{"formula": "(111)-oriented TiN with one NH on every N site of the next growth layer", "case": "F atom (in ClF, which has no bond to the surface; bonded to Cl) of reacted ClF3 (split into ClF2 (on Ti) and F (on Ti)), at a coverage of 1.08/nm²", "xc": "r2SCAN ΔSCF on r2SCAN+rVV10 geometries", "remark": "not checked against measurements; an idealized termination; other products may be lower", "initial-state part of the F 1s shift (relative to F bonded to Cl in gaseous ClF3, a mean over 3 such atoms, after adding the adsorbate-free surface's work function) [eV]": -2.83}
{"formula": "bare AlN(10-10) surface", "case": "F atom (bonded to C; F-C 1.33 Å) of intact adsorbed octafluorocyclobutane, at a coverage of 1.08/nm²", "xc": "r2SCAN ΔSCF on r2SCAN+rVV10 geometries", "remark": "not checked against measurements", "initial-state contribution to the fluorine 1s chemical shift from fluorine bonded to carbon in C4F8 vapour [eV]": 1.03}
{"formula": "a-HfO2 (6.7 OH/nm²)", "case": "F atom (bonded to Cl; one of 2 alike) of intact adsorbed ClF3, at a coverage of 0.84/nm²", "xc": "r2SCAN ΔSCF on r2SCAN+rVV10 geometries", "remark": "not checked against measurements; one small patch, and a learned potential made the glass; at best metastable, as a reacted form is lower", "F 1s CLS, initial-state component, relative to F bonded to Cl in ClF3(g), 2-atom mean [eV]": -2.60}